Calculations on V5MnO6 (C2/m, no. 12) with r²SCAN+U yield a heat of formation of -2.1 eV per atom.
Calculations on K2CaC2O6 (R-3m, no. 166) with r²SCANh yield a heat of formation of -2.2 eV per atom.
Calculations on V2FeSe4 (C2/m, no. 12) with r²SCAN+rVV10 yield a heat of formation of -0.8 eV per atom.
Calculations on TaMg2LaO6 (P2_1, no. 4) with r²SCAN yield a heat of formation of -3.2 eV per atom.
Calculations on Nb4SiTe4 (I4/mmm, no. 139) with r²SCAN+rVV10 yield a heat of formation of -0.7 eV per atom.
With r²SCAN, we obtain for UPt2Si2 (P4/nmm) a heat of formation of -1.0 eV per atom.
Calculations on AlMnOF5 (Pc, no. 7) with r²SCAN+U yield a heat of formation of -3.0 eV per atom.
Calculations on sodium oxalate (Na2C2O4) (P-1, no. 2) with HSE06 yield a heat of formation of -1.6 eV per atom. In experiments on Na2C2O4 (P21/c), the formation enthalpy is -1318 kJ/mol (298 K).
Calculations on GaAgSiSe4 (Pc, no. 7) with r²SCAN+rVV10 yield a heat of formation of -0.5 eV per atom.
With r²SCAN+rVV10, we obtain for Ta2In2SrO7 (I4/mmm, no. 139) a heat of formation of -2.6 eV per atom.
With r²SCAN+rVV10, we obtain for BeBiCl5 (P2_1/c, no. 14) a heat of formation of -1.4 eV per atom.
Calculations on PdCaH2 (P4/mmm, no. 123) with r²SCAN yield a heat of formation of -0.6 eV per atom.
Calculations on PtCs2O2 (Immm, no. 71) with r²SCAN+rVV10 yield a heat of formation of -1.2 eV per atom.
With r²SCAN, we obtain for NiBa8 (I-4m2, no. 119) a heat of formation of 0.0 eV per atom.
Calculations on Lu2HgF6 (Fm-3m) with r²SCAN yield a heat of formation of -3.7 eV per atom.
Calculations on AlOHF2 (Cmm2, no. 35) with r²SCAN yield a heat of formation of -2.9 eV per atom.